DFT results

When Sn2ZnCdSb4 (Ama2, #40) is calculated with GGA-PBEsol, the calculated band gap is 0.00 eV.

When neutral interstitial Nb in Nb2LiNaSe4 (P-3m1, #164) (32-atom cell, μ_i = μ_i(pure element)) is calculated with HSE (remark: doubtful: it includes the strain energy of another functional's geometry), the defect formation energy is 4.18 eV.